Calculated properties

NbCa$_{2}$N$_{3}$ in C2/c, biaxially strained by -3% in the (010) plane by SevenNet-l3i5+D3(BJ) (machine-learned potential) => V/N 15 Å^3/atom